{"formula": "low-density amorphous structure of InGaZnO4 at 5.24 grams per cubic centimetre", "case": "In atom (neighbours O at 2.10, 2.21, 2.27, 2.27, 2.27 and 2.43 Å; H at 2.31 Å; nearest metal Zn at 3.01 Å; 2.31 Å from the defect) at an O vacancy with one H 4.1 Å away (charge 0; as H on metal; the missing O was bonded to 2 In and 1 Zn; the metals nearest to the vacant site are In at 1.8 Å, In at 1.9 Å, Zn at 2.2 Å, Zn at 2.5 Å and In at 3.5 Å)", "xc": "HSE06 on r²SCAN geometries", "remark": "not checked against measurements; a learned potential made the glass; this method's Ga and In couplings were 30 to 70% too small in two measured radicals; the isotropic part lacks core polarization; this form is never the stable one in HSE06", "isotropic ¹¹⁵In hyperfine coupling [MHz]": 164, "principal ¹¹⁵In hyperfine value (smallest in size) [MHz]": 161, "principal ¹¹⁵In hyperfine value (middle in size) [MHz]": 161, "principal ¹¹⁵In hyperfine value (largest in size) [MHz]": 171}